Computed values

a Si dangling bond (backed by one Ge, one O and one Si) with Sb in place of the Si near the interface of HfO2/SiO2 on Si0.5Ge0.5(001) strained to Si (0.6 Å inside Si$_{0.5}$Ge$_{0.5}$ from interface 1, the top Si$_{0.5}$Ge$_{0.5}$ (001) surface capped by SiO$_{2}$) was studied in hybrid DFT (HSE06) (remark: one site in one model; not checked against measurements), where its passivation reaction energy (negative if exothermic) exchanging atoms with rhombohedral Sb and Si (Fermi level at mid-gap of Si0.5Ge0.5) equals 0.18 eV.
Within DFT (r2SCAN), Sb on the Si site of a Si dangling bond with back bonds to two C and one N, near the interface of nitrided SiO$_{2}$ on (11$\bar{2}$0) 4H-SiC (d = 0.7 Å into 4H-SiC from interface 1) (remark: one site in one model; not checked against measurements) is found to have a passivation reaction energy (negative if exothermic) exchanging atoms with rhombohedral Sb and Si (Fermi level at mid-gap of 4H-SiC) of 0.44 eV.